crystal, space group, case, theory, remark, m_e* [mₑ]
ZnAl₂Se₂S₂, "P4̄, tetragonal", -, TASK, -, 0.38
SrWO4, P2/c, -, DFT (PBEsol), doubtful, 2.44
POCl₃, "Pmn2₁, orthorhombic", -, mBJ, doubtful, 3.97
SrCaMgPAs, "Cmc2₁, orthorhombic", "biaxially strained by +3.6% in the (100) plane, cell otherwise fixed", PBEsol+D3(BJ), -, 0.15
C₃H₆N₈, "P1̄, triclinic", -1% equibiaxial strain in (001), r2SCAN+D4, doubtful, 4.04
PbTi₂SnO₆, "Amm2, orthorhombic", -, DFT (r2SCAN), doubtful, 1.27
C₁₀H₂₂Cl₄Se₂Sn, "C2/c, monoclinic", at p = 2 GPa, rVV10, -, 2.90
C8H10Sb2, P21/c, -, HISS, -, 0.59
ordered ZnS₀.₂Te₀.₈, "I4̄, tetragonal", -, DFT (PBEsol), -, 0.10
scandium niobate, "I4₁/amd, tetragonal", -, WC, -, 0.98
lithium tetraselenophosphate, "Pmn2₁, orthorhombic", -2.4% equibiaxial strain in (010), r2SCAN+D3(BJ), doubtful, 0.86
HfH₂S₂, "C2/m, monoclinic", -, TASK, doubtful, 0.66
magnesium metasilicate post-perovskite, "Cmcm, orthorhombic", -, WC, -, 0.38
Pb3Mg2Se5, R-3m, -, DFT (PBEsol), doubtful: the gap is so narrow that the bands may be inverted, 0.25
Cs4MgCdSn2, C2/m, -, DFT (PBEsol), doubtful: the gap is so narrow that the bands may be inverted, 0.37
Ba2CaMoO6, C2/m, -, hybrid DFT (HSE06), doubtful, 0.86